| Compound | Symmetry | Functional | Remark | Formation energy per atom [eV atom⁻¹] |
|---|---|---|---|---|
| V5Cr | P63/mmc | DFT-HSE06 | doubtful: it includes the strain energy of another functional's geometry | 0.17 |
| LaAgSe2O8 | P-3m1 | WC | - | -1.21 |
| ZrSnMoSe6 | P-31c | r2SCAN+rVV10 | doubtful: it includes the strain energy of another functional's geometry | -0.73 |
| ordered Sr2Al1.5Ga1.5 | Amm2 | DFT-r2SCAN | - | -0.41 |